Computed values

1. RbMnW2O8 in C2/m: r2SCAN+U occupation n_4p per Rb atom 6.0, centroid of the occupied Rb 4p PDOS (E$_{VBM}$ = 0) -8.67 eV, occupation n_3d per Mn atom 4.8, centroid of the occupied Mn 3d PDOS (E$_{VBM}$ = 0) -3.48 eV, occupation n_5d per W atom 3.1, centroid of the occupied W 5d PDOS (E$_{VBM}$ = 0) -4.05 eV
2. Sr$_{2}$PdAg$_{3}$Ga$_{4}$ in P-4m2: r2SCAN occupation n_4p per Ga atom 2.5, mean energy of the filled gallium 4p states measured from the Fermi level -2.44 eV
3. CaLaRu$_{2}$Si$_{2}$ in P4mm: r2SCAN occupation n_3p per Si atom 2.9, mean energy of the filled silicon 3p states measured from the Fermi level -3.22 eV
4. BaZr$_{4}$N$_{6}$ in Cmcm: r2SCAN occupation n_5p per Ba atom 5.9, centroid of the occupied Ba 5p PDOS (E$_{VBM}$ = 0) -11.39 eV, occupation n_4d per Zr atom 2.1, centroid of the occupied Zr 4d PDOS (E$_{VBM}$ = 0) -2.95 eV, occupation n_2p per N atom 4.2, centroid of the occupied N 2p PDOS (E$_{VBM}$ = 0) -2.34 eV
5. LaAu2Ga3 in P6/mmm: r2SCAN occupation n_5d per La atom 2.1, mean energy of the filled lanthanum 5d states measured from the Fermi level -2.89 eV, occupation n_4f per La atom 0.2, mean energy of the filled lanthanum 4f states measured from the Fermi level -1.90 eV, occupation n_5d per Au atom 9.5, mean energy of the filled gold 5d states measured from the Fermi level -5.52 eV
6. MgAg$_{5}$ in Cmmm: r2SCAN occupation n_4d per Ag atom 9.9, mean energy of the filled silver 4d states measured from the Fermi level -4.97 eV
7. K2Tl2CdF6 in C2/m: r2SCAN occupation n_3p per K atom 6.0, centroid of the occupied K 3p PDOS (E$_{VBM}$ = 0) -11.18 eV, occupation n_6s per Tl atom 1.8, centroid of the occupied Tl 6s PDOS (E$_{VBM}$ = 0) -2.53 eV, occupation n_6p per Tl atom 0.5, centroid of the occupied Tl 6p PDOS (E$_{VBM}$ = 0) -2.69 eV
8. Ce(NH$_{3}$)$_{6}$(BH$_{4}$)$_{3}$ in P2$_{1}$2$_{1}$2: r2SCAN+rVV10 occupation n_4f per Ce atom 1.2, centroid of the occupied Ce 4f PDOS (E$_{VBM}$ = 0) -0.23 eV, occupation n_2p per B atom 2.8, centroid of the occupied B 2p PDOS (E$_{VBM}$ = 0) -4.05 eV
9. YCu$_{2}$GaGe in P4/nmm: r2SCAN occupation n_4d per Y atom 2.2, mean energy of the filled yttrium 4d states measured from the Fermi level -2.52 eV, occupation n_3d per Cu atom 9.7, mean energy of the filled copper 3d states measured from the Fermi level -3.55 eV, occupation n_4s per Ga atom 1.1, mean energy of the filled gallium 4s states measured from the Fermi level -6.75 eV
10. BaAg2Bi2 in P4/nmm: r2SCAN+rVV10 occupation n_6p per Bi atom 4.0, mean energy of the filled bismuth 6p states measured from the Fermi level -2.48 eV
11. Y$_{7}$Pt$_{2}$Se$_{2}$ in Imm2: r2SCAN occupation n_4d per Y atom 2.0, mean energy of the filled yttrium 4d states measured from the Fermi level -2.08 eV, occupation n_5d per Pt atom 8.9, mean energy of the filled platinum 5d states measured from the Fermi level -3.74 eV, occupation n_4p per Se atom 4.7, mean energy of the filled selenium 4p states measured from the Fermi level -4.66 eV
12. La$_{2}$Rh$_{2}$Ga in C2/c: r2SCAN occupation n_5d per La atom 2.1, mean energy of the filled lanthanum 5d states measured from the Fermi level -2.35 eV, occupation n_4f per La atom 0.2, mean energy of the filled lanthanum 4f states measured from the Fermi level -1.88 eV, occupation n_4d per Rh atom 8.3, mean energy of the filled rhodium 4d states measured from the Fermi level -2.43 eV
13. YZn3N3 in P63/mmc: r2SCAN occupation n_4d per Y atom 1.6, centroid of the occupied Y 4d PDOS (E$_{VBM}$ = 0) -3.57 eV, occupation n_3d per Zn atom 10, centroid of the occupied Zn 3d PDOS (E$_{VBM}$ = 0) -6.59 eV, occupation n_2p per N atom 4.6, centroid of the occupied N 2p PDOS (E$_{VBM}$ = 0) -3.17 eV
14. SrIrGa$_{3}$Al in Pmma: r2SCAN occupation n_5d per Ir atom 8.2, mean energy of the filled iridium 5d states measured from the Fermi level -3.28 eV, occupation n_4s per Ga atom 1.2, mean energy of the filled gallium 4s states measured from the Fermi level -6.15 eV, occupation n_4p per Ga atom 2.3, mean energy of the filled gallium 4p states measured from the Fermi level -2.93 eV
15. InZrSeS in R3m: r2SCAN occupation n_3p per S atom 4.6, mean energy of the filled sulfur 3p states measured from the Fermi level -4.25 eV
16. CsRbAu2 in Amm2: r2SCAN occupation n_5p per Cs atom 6.0, centroid of the occupied Cs 5p PDOS (E$_{VBM}$ = 0) -9.49 eV, occupation n_4p per Rb atom 6.0, centroid of the occupied Rb 4p PDOS (E$_{VBM}$ = 0) -12.20 eV, occupation n_5d per Au atom 9.9, centroid of the occupied Au 5d PDOS (E$_{VBM}$ = 0) -3.21 eV
17. ordered Hf$_{0.5}$Zr$_{0.5}$Ni$_{2}$ in F-43m: r2SCAN occupation n_5d per Hf atom 3.1, mean energy of the filled hafnium 5d states measured from the Fermi level -2.80 eV, occupation n_4d per Zr atom 3.2, mean energy of the filled zirconium 4d states measured from the Fermi level -2.82 eV, occupation n_3d per Ni atom 8.8, mean energy of the filled nickel 3d states measured from the Fermi level -2.36 eV
18. CaLaPd$_{5}$Ga$_{2}$ in P4/mmm: r2SCAN occupation n_4s per Ga atom 1.2, mean energy of the filled gallium 4s states measured from the Fermi level -6.99 eV, occupation n_4p per Ga atom 2.4, mean energy of the filled gallium 4p states measured from the Fermi level -2.87 eV
19. LiTl$_{2}$AgSe$_{4}$ in I-4: r2SCAN+rVV10 occupation n_6s per Tl atom 1.2, centroid of the occupied Tl 6s PDOS (E$_{VBM}$ = 0) -6.39 eV, occupation n_6p per Tl atom 1.5, occupation n_4d per Ag atom 9.8, centroid of the occupied Ag 4d PDOS (E$_{VBM}$ = 0) -3.08 eV, occupation n_4p per Se atom 4.6
20. Eu$_{3}$TaAs$_{3}$O in Pnma: r2SCAN+rVV10 occupation n_4s per As atom 1.5, mean energy of the filled arsenic 4s states measured from the Fermi level -10.91 eV, occupation n_4p per As atom 3.8, mean energy of the filled arsenic 4p states measured from the Fermi level -2.80 eV, occupation n_2p per O atom 4.7, mean energy of the filled oxygen 2p states measured from the Fermi level -6.20 eV
21. La$_{3}$BeSbS$_{7}$ in P6$_{3}$: r2SCAN occupation n_3p per S atom 4.7, centroid of the occupied S 3p PDOS (E$_{VBM}$ = 0) -2.51 eV
22. ScZr$_{5}$Zn$_{4}$ in P4/mmm: r2SCAN occupation n_3d per Sc atom 1.8, mean energy of the filled scandium 3d states measured from the Fermi level -0.92 eV, occupation n_4d per Zr atom 3.4, mean energy of the filled zirconium 4d states measured from the Fermi level -1.59 eV, occupation n_3d per Zn atom 9.9, mean energy of the filled zinc 3d states measured from the Fermi level -7.33 eV
23. Cs$_{4}$Au$_{2}$O in C2/m: r2SCAN occupation n_5p per Cs atom 5.9, centroid of the occupied Cs 5p PDOS (E$_{VBM}$ = 0) -8.89 eV, occupation n_5d per Au atom 10, centroid of the occupied Au 5d PDOS (E$_{VBM}$ = 0) -2.76 eV, occupation n_2p per O atom 5.4, centroid of the occupied O 2p PDOS (E$_{VBM}$ = 0) -0.25 eV
24. Cs$_{3}$NdCr$_{3}$O$_{12}$ in C2/c: r2SCAN occupation n_2p per O atom 4.7, centroid of the occupied O 2p PDOS (E$_{VBM}$ = 0) -1.90 eV